DFT results

scandium monogermanide (Cmcm, #63), (010) facet
functional: r²SCAN
adsorption energy of whole N2 in r2SCAN: -0.55 eV

YThSi2 (P21/m, #11), (210) facet
functional: r²SCAN
adsorption energy of whole N2 in r2SCAN: -1.26 eV

Mn2Fe (I4/mmm), (103) surface
functional: r²SCAN
adsorption energy of whole N2 in r2SCAN: -1.16 eV

Ta2Os5Ga2 (Cmcm, #63), (191) facet
functional: r²SCAN
adsorption energy of whole N2 in r2SCAN: -0.79 eV

La2Si3 (Cmcm, #63), (010) facet
functional: r²SCAN
adsorption energy of whole N2 in r2SCAN: -0.72 eV

Sr7In3O2 (Cmmm, #65), (010) facet
functional: r²SCAN
adsorption energy of whole N2 in r2SCAN: -1.03 eV

Ti5AlGeSi8 (Amm2, #38), (001) facet
functional: r²SCAN
adsorption energy of whole N2 in r2SCAN: -0.45 eV

Ru2ZrAl (Fm-3m, #225), (110) facet
functional: r²SCAN
adsorption energy of whole N2 in r2SCAN: -1.53 eV